At the DFT (PBEsol) level, Al3Ta [I4/mmm] (D022 structure, in compression along [100], other stresses relaxed) shows a true compressive stress (at 11% compressive strain) of 19.5 GPa, a true compressive stress (at 12% compressive strain) of 19.1 GPa and a true compressive stress (at 14% compressive strain) of 12.0 GPa.
According to r2SCAN molecular dynamics, the recoil ejection of SiH2F from the surface of Si(111), with one H on each top Si atom, then modified (added HF: 3.5 per nm²) (kick along the outward normal to the group SiH2F as a whole, which has 1 Si-Si bond to the surface and whose Si lies 0.64 Å below the highest atom, 1.15 nm² cell at 0 K, one trajectory after a recoil of 4.737 eV) has a force pulling the SiH2F back (at 13.3 fs) of 1.99 eV/Å, a force pulling the SiH2F back (at 26.8 fs) of 2.04 eV/Å, a force pulling the SiH2F back (at 41.8 fs) of 1.88 eV/Å, a force pulling the SiH2F back (at 61.3 fs) of 1.66 eV/Å, a force pulling the SiH2F back (at 91.3 fs) of 0.98 eV/Å and a force pulling the SiH2F back (at 139.3 fs) of 0.12 eV/Å.
At the DFT (r2SCAN) level, an O atom (bonded to 3 In and 1 Ga; to 2 In and 1 Ga without the defect; 2.89 Å from the defect) at an O vacancy (charge 0; the missing O was bonded to 4 In; nearest metals In at 1.7 Å, In at 1.9 Å, In at 2.3 Å, In at 2.4 Å and Ga at 3.5 Å) in amorphous indium-gallium oxide (2:1 In:Ga) (remark: not checked against measurements; a learned potential made the glass; it may ionize in a larger cell; with the core hole its sign may differ) shows an initial-state O 1s binding-energy shift (relative to its element's mean in the defect-free film) of 0.81 eV and an initial-state O 1s binding-energy shift (relative to the same atom without the defect) of 0.45 eV.
According to HSE06 ΔSCF on r2SCAN+rVV10 geometries, a surface Ge atom (bonded to 3 Si, and to Ga of the adsorbate; 0.3 Å below the adsorbate-free surface's top heavy atom) beside reacted GaMe3 (split into C2H6Ga (on Ge) and CH3 (on Si)) on p(2×2) asymmetric-dimer phase of clean Si0.5Ge0.5(100) (coverage 0.82 per nm²) (remark: its lab check passed, but had no case like this; one random arrangement of the alloy; a 3p hole stands in for the 3d one; other products may be lower) has a core-level Ge 3d5/2 binding energy (from the vacuum level of the adsorbate-free surface, calibrated to one measured line) of 33.87 eV and a core-level Ge 3d5/2 binding-energy shift (relative to the substrate's own line) of -0.07 eV.
At the HSE06-D3(BJ)//r2SCAN+rVV10 level, the reaction Zr(acnac)2* + F* + Hacnac(g) → Zr(acnac)3* + HF(g) (acnac = 4-iminopent-2-en-2-olate) at the added Zr atom (originally bonded to 6 F) on β-ZrF4(100) with one added ZrF4 unit (1.54 nm² cell) (remark: not checked against measurements; a state may be metastable) shows a reaction energy of the ligand's uptake of 0.26 eV.
According to r2SCAN ΔSCF, the nearest metal to an H on metal at an O vacancy holding one H (charge -1; with two electrons trapped on metals) in amorphous In-Ga-Zn oxide (In:Ga:Zn = 4:2:3) (remark: not checked against measurements; a learned potential made the glass; without the cell's charged background, about 0.2 eV higher per unit of positive charge; some sites may ionize in a larger cell; some sites include a lasting rearrangement of the glass; most sites are probably less stable than at charge +1) has a core-level Ga 2p binding-energy shift (relative to its element's mean in the defect-free film, mean over 8 sites where that is Ga) of 0.05 eV, a core-level Ga 2p binding-energy shift (relative to its element's mean in the defect-free film, lowest of 8 sites where that is Ga) of -0.55 eV and a core-level Ga 2p binding-energy shift (relative to its element's mean in the defect-free film, highest of 8 sites where that is Ga) of 0.26 eV.
According to harmonic transition-state theory on r2SCAN+rVV10//rev-vdW-DF2, the reaction Ni(Me-amd)2* → Ni(Me-amd)* + Me-amd* on Ni/Si-terminated NiSi(111) precovered with 1.3 Me-amd per nm² (1.54 nm² cell, Me-amd: N,N'-dimethylacetamidinate) (remark: the same calculation in rev-vdW-DF2 missed its lab check on clean surfaces' barriers; the surface itself rearranges; may be too fast, as any rise to the separated fragments isn't counted) has a log10 of the forward rate constant in s⁻¹ (200 °C) of 6.8, a log10 of the forward rate constant in s⁻¹ (300 °C) of 8.0, a log10 of the forward rate constant in s⁻¹ (400 °C) of 8.8 and a log10 of the reaction probability per collision from the gas (300 °C, if the layer doesn't block it) of 0.0.
At the HSE06-D3(BJ)//r2SCAN+rVV10 level, the ligand transfer F* + B(CH3)3 → CH3* + BF(CH3)2, which hands CH3 to a top Al atom (originally bonded to 2 O and 2 F) on amorphous Al2O3 with 7.2 F per nm² (1.11 nm² cell) (remark: not checked against measurements; one patch of a glass that a learned potential made; the surface is metastable, as it has a lower form) shows an energy of the most strongly bound state found (relative to the separated reactants) of -0.63 eV and a reaction energy (from the most strongly bound state found to the separated products) of 0.83 eV.
According to all-electron r2SCAN ΔSCF on r2SCAN+rVV10 geometries, an I atom (bonded to Al; one of 3 alike) of gaseous aluminium triiodide (AlI3) (isolated molecule) (remark: its lab check passed, but lacked some of these elements) has a core-level I 3d5/2 binding-energy shift (relative to I bonded to H in gaseous HI) of -0.92 eV.
At the BEEF-vdW on rev-vdW-DF2 geometries level, an ordered monolayer of the phosphonic acid C10H6F17O3P (R-PO(OH)2 → RPO3* + H2, R = 1H,1H,2H,2H-perfluorodecyl) on clean platinum (111) surface (2.5 molecules per nm², 1 per cell) (remark: this kind of calculation missed its lab check; such changes were mostly too negative) shows a change in work function on coating of 0.60 eV.
According to PBEsol on rescaled r2SCAN geometries, a freestanding [100]-oriented nanowire, 0.62 nm in diameter, of HfN [Fm-3m] (12 atoms per repeat, as Hf6N6) (remark: this method missed its lab check on elements' work functions) has a work function of 2.85 eV.
According to r2SCAN + T-matrix, As on Hf's site in monoclinic HfO2 [P21/c] (charge -1) (remark: not checked against measurements; the defect's scattering is probably a little low; a charged defect's resonance can depend on the cell's size; the host's anharmonic force constants fit less well than usual) has a lowest resonant phonon-scattering frequency (sharp or broad, from the scattering phase shifts) of 8.0 THz.